Computed values

crystal & case & theory & remark & Ir 4f7/2 binding energy (referenced to the Fermi level, calibrated to one measured line) [eV] & Ir 4f7/2 binding energy shift relative to the substrate peak [eV] \\
\hline
bare Ir(111) & surface Ir atom (bonded to 9 Ir, and to Ti of the adsorbate; 0.1 Å above the adsorbate-free surface's top heavy atom) beside the adsorbed product of the step TiCl4 → TiCl3* + Cl*, coverage 0.98 per nm² & RPBE ΔSCF on r2SCAN+rVV10 geometries & its lab check passed, but had no case like this; the product may have lower forms & 60.55 & -0.26 \\